Calculated properties

Compound; Case; Theory; Remark; Result
Si vacancy with added H near the interface of nitrided SiO2 on 4H-SiC(11-20); 4H-SiC side, 2.2 Å from interface no. 1; HISS; "one site in one model; the defect moves or rebonds away from this site; includes a wider rearrangement of the stack; a broken-symmetry spin state; not checked against measurements"; "binding energy of H relative to a free H atom (positive if bound), charge state 0 before and after binding 3.77 eV; H binding energy relative to the gas-phase atom (positive when bound, E_F midway between the VBM and CBM of 4H-SiC) 3.70 eV"
an O vacancy with added H near the interface of HfO2 on Si(001); 2.7 Å into the amorphous HfO2 from interface 1, the upper (001) face of Si against HfO2; DFT (r2SCAN); "one site in one model; a nearby site is lower; a lower state of another sort isn't counted; not checked against measurements"; binding energy of H relative to a free H atom (positive if bound), charge state +1 before and after binding 3.69 eV
N on O's site with added H near the interface of amorphous Al2O3 on ZnO(11-20); at a depth of 2.3 Å in the ZnO from interface 1; HISS; "one site in one model; the passivant doesn't stay bonded at the defect; not checked against measurements"; "binding energy of H relative to a free H atom (positive if bound), charge state +3 before and after binding 3.55 eV; binding energy of H relative to a free H atom (positive if bound), charge state +1 before and after binding 4.45 eV"
dangling bond on a Si atom bonded to three N, with H added, near the interface of Si3N4 on GaN(1-100); at a depth of 4.5 Å in amorphous Si3N4 from interface 1; DFT (r2SCAN); "one site in one model; a lower structure may be missing; not checked against measurements"; "binding energy of H relative to a free H atom (positive if bound), charge state 0 before and after binding 3.84 eV; H BE w.r.t. isolated atom (Fermi level at GaN VB maximum, positive = bound) 2.02 eV; hydrogen binding energy referenced to the isolated atom (Fermi energy at the center of the GaN bandgap, positive if favorable) 2.55 eV; E_bind(H) (isolated-atom reference, exothermic positive, E_F = E_CBM of GaN) 3.74 eV"
an O vacancy with added H near the interface of orthorhombic Hf0.5Zr0.5O2(100) on amorphous SiO2; 3.0 Å into the orthorhombic Hf0.5Zr0.5O2 from interface 1; HISS; "one site in one model; includes a wider rearrangement of the stack; not checked against measurements"; "binding energy of H relative to a free H atom (positive if bound), charge state -1 before and after binding 2.81 eV; binding energy (positive if bound) relative to a free H atom (Fermi level at the CBM of orthorhombic Hf0.5Zr0.5O2) 2.45 eV"
an O vacancy with added H near the interface of amorphous HfO2 on amorphous InGaZnO4; 6.3 Å into the amorphous InGaZnO4 from interface 1; HISS; "one site in one model; a nearby site is lower; a lower state of another sort isn't counted; a lower structure may be missing; the passivant doesn't stay bonded at the defect; includes a wider rearrangement of the stack; its depth differs with its charge; not checked against measurements"; "binding energy of H relative to a free H atom (positive if bound), charge state +2 before and after binding 2.59 eV; E_b(H) at E_F = E_V of a-InGaZnO4 (vs. free H atom, E_b > 0 means bound) 6.09 eV; binding energy E_b referenced to an isolated H atom, positive for a bound state, for the Fermi level at the middle of the amorphous InGaZnO4 band gap 4.31 eV"
O on N's site with added H near the interface of pseudomorphic Al0.25Ga0.75N on GaN(0001); 3.4 Å into the Al0.25Ga0.75N from interface 1, the Ga face, (0001), of GaN against Al0.25Ga0.75N; DFT (r2SCAN); "one site in one model; not checked against measurements"; "binding energy of H relative to a free H atom (positive if bound), charge state +1 before and after binding -0.50 eV; E_bind(H) (isolated-atom reference, exothermic positive, E_F = E_CBM of GaN) 0.90 eV"
an O dangling bond (backed by one Si) with added H near the interface of SiO2 on Si(001) under 1.5% biaxial compression; 5.4 Å into the amorphous SiO2 from interface 1; hybrid DFT (HSE06); "one site in one model; a lower structure may be missing; this method missed its lab check"; binding energy of H relative to a free H atom (positive if bound), charge state 0 before and after binding 5.46 eV